GGA-PBE predicts that InGaZnO₄ (indium gallium zinc oxide) in No. 160 (ε_[112̄0] = +2.4%, uniaxial) has an energy relative to the unstrained cell of 2.976 meV/atom and a uniaxial stress, positive in tension of 3.334 GPa.
GGA-PBEsol gives Mg6CdZnO8 in P4/mmm (+2% uniaxial strain along [001], other dimensions held) an energy relative to the unstrained cell of 2.915 meV/atom and a uniaxial stress, positive in tension of 4.870 GPa.